When LiMgInO<sub>3</sub> (#44) is calculated with DFT-r2SCAN (remark: doubtful), the hole eff. mass (directional harmonic avg.) is 1.159 m_e.
We ran DFT (LDA) on Sb3AsSe8 (Cm) and found that its hole eff. mass (directional harmonic avg.) is 0.224 m_e.
When Sr<sub>6</sub>TiO<sub>8</sub> (#225) is calculated with DFT-HSE06 (remark: doubtful), the hole eff. mass (directional harmonic avg.) is 1.269 m_e.
We ran DFT-r2SCAN on Zr<sub>4</sub>Pt<sub>4</sub>SnGeSi<sub>2</sub> (#6) and found that its hole eff. mass (directional harmonic avg.) is 0.463 m_e.
We ran LAK on Li<sub>6</sub>VSbO<sub>8</sub> (#3) (remark: doubtful) and found that its hole eff. mass (directional harmonic avg.) is 1.895 m_e.
When Ge2O3 (R-3) is calculated with r2SCAN+rVV10, the hole eff. mass (directional harmonic avg.) is 0.676 m_e.
We ran mBJ on BaTiP<sub>2</sub>O<sub>8</sub> (#147) and found that its hole eff. mass (directional harmonic avg.) is 3.923 m_e.
When AgCuAl<sub>2</sub>Se<sub>4</sub> (#121) is calculated with DFT-PBEsol, the hole eff. mass (directional harmonic avg.) is 0.249 m_e, the isotropic shear modulus μ (Hill approximation) is 22.34 GPa, the polycrystalline Young's modulus (Hill) is 60.43 GPa, the c<sub>11</sub> is 87.02 GPa and the c<sub>12</sub> is 60.71 GPa.
When K<sub>2</sub>TlCl<sub>3</sub> (#71) is calculated with r2SCAN-L (remark: doubtful), the hole eff. mass (directional harmonic avg.) is 1.147 m_e.
When Mg<sub>4</sub>HgSeTe<sub>4</sub> (#44) is calculated with MS1, the hole eff. mass (directional harmonic avg.) is 0.449 m_e.
When PbNb<sub>2</sub>V<sub>2</sub>O<sub>11</sub> (#166) is calculated with DFT-r2SCAN, the hole eff. mass (directional harmonic avg.) is 1.809 m_e and the median of the energy distribution of optical transitions is 5.994 eV.
We ran DFT-r2SCAN on LiTaCoAl (F-43m) and found that its hole eff. mass (directional harmonic avg.) is 0.469 m_e.
When Ba<sub>2</sub>Sr<sub>2</sub>Se<sub>3</sub>Te (#47) is calculated with v2-sregTM, the hole eff. mass (directional harmonic avg.) is 0.479 m_e.
We ran SOGGA on Nb3VO10 (Pm) and found that its hole eff. mass (directional harmonic avg.) is 2.180 m_e.
We ran SCAN+rVV10 on Ag<sub>2</sub>HgSiS<sub>3</sub>Se (#8) and found that its hole eff. mass (directional harmonic avg.) is 1.005 m_e.
We ran DFT (LDA) on MgAg<sub>2</sub>GeSe<sub>4</sub> (#82) (remark: doubtful: the gap is so narrow that the bands may be inverted) and found that its hole eff. mass (directional harmonic avg.) is 0.128 m_e.